1. interstitial H in amorphous In-Sn oxide (In:Sn = 9:1): DD-PBE0 (remark: a learned potential made the glass; not checked against measurements; leaves out levels buried in the valence band; some of its traps are shallow in r2SCAN, and may ionise in a larger cell) σ(εKS) of the filled defect level over sites, charge -1, OH group with two trapped electrons nearby 0.47 eV
2. H_O (one H on an O site) in amorphous In-Sn-Zn oxide with In:Sn:Zn = 1:1:1: HSE06 hybrid DFT (remark: a learned potential made the glass; not checked against measurements; leaves out levels buried in the valence band; some of its traps are shallow in r2SCAN, and may ionise in a larger cell) site-to-site spread (SD) of the occupied defect Kohn-Sham eigenvalue, charge state -1 0.30 eV